Compound; Symmetry; System; Functional; Calculated E_gap [eV]
LaRhPdP2; -; (100) slab, about 8 Å thick (on the ordered crystal's own axes), with Y for the outermost La; HSE06 hybrid DFT; 0.00
La2PdNiSb2; P-6m2; (11-20) surface, 9.0 Å film; HSE06 hybrid DFT; 0.57